- LiBiNb2O7 (Aem2): hybrid DFT (HSE06) ε(0) 29.1